DFT results

Task: estimate the DFT (r2SCAN) result for SrLu2Mn2O7 (C2/m).
Answer: calculated k-mesh bandgap (can be wider than the actual bandgap, values under 0.1 eV given as 0) 0.00 eV

Q: What does GW (G0W0 from PBE) give for CaMg2Sb2 (P-3m1) (+2.4% biaxial strain in the (10-10) plane)?
A: The calculated minimum direct band gap is 2.157 eV.

Q: What does PET-OMat-S (machine-learned potential) give for Hf3In2Ga3 (P-6m2)?
A: The bulk modulus K is 80 GPa.

Task: estimate the CHGNet 0.3.0 (machine-learned potential) result for KCuZrS3 (Cmcm).
Answer: cell volume per atom 22.1 A^3/atom

Q: What does PBE+D3(BJ) give for GaAlSb2 (R3m)?
A: The cell volume per atom is 29.1 A^3/atom.

Q: What does PET-OMAD-S (machine-learned potential) give for TiTa (Cmmm)?
A: The bulk modulus K is 134 GPa.

Q: What does PET-OMAD-S (machine-learned potential) give for gamma-cuprous bromide (ε_biax = +3% in the (001) plane, all other strains zero)?
A: The lowest optical phonon frequency at Γ (imaginary shown as negative) is 112.2 cm-1.

Task: estimate the PET-OMat-S (machine-learned potential) result for CoPtNi2 (R3m).
Answer: bulk modulus K 206 GPa

Q: What does EAM (force field) give for PdFe (C2/m)?
A: The bulk modulus K is 177 GPa.

Q: What does MACE-MPA-0 (machine-learned potential) give for Na2CdPbO4 (I-4m2) (3 GPa)?
A: The VRH shear modulus G is 48.67 GPa, the polycrystalline Young's modulus (Hill) is 123.6 GPa, the second-order elastic constant C11 is 187.3 GPa, the second-order elastic constant C12 is 47.88 GPa, the second-order elastic constant C13 is 60.82 GPa and the second-order elastic constant C33 is 111.7 GPa.

Q: What does PBE0@PBE give for a freestanding sheet of LiO4I?
A: The ionization potential (IP) is 10.21 eV.

Task: estimate the DFT (r2SCAN) result for TiWO5 (Pmn21) (+1.2% biaxial strain in the (001) plane).
Answer: total energy per atom referenced to zero strain 2.832 meV per atom and half-trace of the in-plane stress tensor (compression negative) 3.041 GPa

Q: What does DFT (PBEsol) give for HfZrTi2Nb2N6 (P3m1) (-2.4% biaxial strain in the (0001) plane) (remark: doubtful)?
A: The total energy per atom referenced to zero strain is 19.63 meV per atom.

Task: estimate the SevenNet-0 (machine-learned potential) result for monoclinic cupric fluoride (remark: not the ground state).
Answer: formation energy -1.47 eV/atom
Measurements on CuF2 (P21/c) find a formation enthalpy of -543 kJ/mol (298 K).

Task: estimate the MACE-MPA-0 (machine-learned potential) result for CaHfAs2 (R-3m) (+1% biaxial strain in the (0001) plane).
Answer: cell volume per atom 23.2 A^3/atom

Q: What does PBE+U give for GdRh4Al2Ge4 (I-42m)?
A: The formation energy is -0.69 eV/atom.

Task: estimate the MACE-MPA-0 (machine-learned potential) result for TiVSi4 (Amm2).
Answer: bulk modulus K 126 GPa

Task: estimate the PBE+SOC result for L12 ScPd3 (in the LuPd3 lattice).
Answer: electronic DOS in a window of about ±0.2 eV centered on the Fermi energy 0.648 states/eV per atom and Fermi velocity averaged over the Fermi surface 3.662 10⁵ m/s

Task: estimate the DFT (PBEsol) result for Pb2SnTiO6 (R3m) (remark: without LO-TO splitting).
Answer: ω_max(Γ) 775 cm-1

Task: estimate the DFT (PBEsol) result for Pb2Si3C3Sn2 (R3m).
Answer: cell volume per atom 18.6 A^3/atom

Task: estimate the SCAN result for TaVN2 (P-6m2) (biaxially strained by -1.2% in the (10-10) plane) (remark: doubtful).
Answer: electronic DOS in a window of about ±0.2 eV centered on the Fermi energy 0.069 states/eV per atom

Q: What does LDA (VWN) give for Pd2In3 (P-3m1)?
A: The calculated E_g is 0.00 eV.

Task: estimate the SCAN result for Ruddlesden-Popper Sr2HfO4.
Answer: calculated E_g 4.24 eV

Task: estimate the DFT (r2SCAN) result for Cu3Au-type NbIr3 (remark: doubtful: it includes the strain energy of another functional's geometry).
Answer: formation energy -0.67 eV/atom

Task: estimate the DFT-LDA result for MoSeTe (P-6m2) (+1.2% biaxial strain in the (0001) plane).
Answer: lowest optical phonon frequency at Γ (imaginary shown as negative) 30.62 cm-1

Q: What does DFT (PBE) give for PbZnSe2 (P3m1)?
A: The formation energy is -0.50 eV/atom.

Task: estimate the DFT (r2SCAN) result for Ge2SiC (P3m1) (16 GPa).
Answer: cell parameter a 3.503 Å, unit-cell edge length c 11.67 Å, volumetric mass density 4.963 g cm⁻³, average nearest-neighbor distance 2.055 Å, minimum first-shell coordination distance d_min of Ge 1.902 Å and distance from germanium to the furthest atom in its first coordination sphere 2.305 Å

Q: What does DFT (PBE) give for Pb2SeTe (Pm)?
A: The formation energy is -0.48 eV/atom.

Q: What does DFT (PBEsol) give for RbAu4In6 (P-6m2)?
A: The formation energy is -0.28 eV/atom.

Q: What does DFT-LDA give for In3Ga2AlP6 (Cm)?
A: The minimum first-shell coordination distance d_min of Al is 2.354 Å and the distance from aluminum to the furthest atom in its first coordination sphere is 2.417 Å.

Q: What does DFT (r2SCAN) give for Sn2Si2SO7 (Cm)?
A: The volumetric mass density is 4.746 g cm⁻³, the average nearest-neighbor distance is 1.731 Å, the unit-cell edge length c is 6.153 Å, the angle β between the conventional lattice vectors a and c is 124.5 degrees and the mean distance between the Sn site and its first-shell neighbors is 2.284 Å.

Task: estimate the DFT (PBEsol) result for AlB2-type CrB2 (P6/mmm).
Answer: cell parameter a 2.961 Å, unit-cell edge length c 2.915 Å, volumetric mass density 5.524 g cm⁻³ and average nearest-neighbor distance 1.888 Å
As measured, CrB2 (P6/mmm) has a = 2.969, c = 3.066 Å (θ, AlB2 type) and a density of 5.2 g/cm³.